First-principles data

Q: What does AM05+U give for CdZn2Se3 (P3m1)?
A: The calculated lowest direct band-gap energy E_dir is 1.026 eV.

Q: What does DFT (PBEsol) give for cubic platinum dibismuthide (remark: doubtful: it includes the strain energy of another functional's geometry)?
A: The structural energy difference relative to the P31m form is -24.65 meV per atom.

Task: estimate the DFT (PBE) result for Mn4GaAlB4 (C2/m) (+1.5% biaxial strain in the (010) plane, other dimensions held).
Answer: magnetic moment per atom 0.19 Bohr magnetons per atom

Q: What does MACE-MPA-0 (machine-learned potential) give for TiSiC2 (P3m1) (remark: without LO-TO splitting)?
A: The highest Γ-point phonon frequency is 752 cm-1.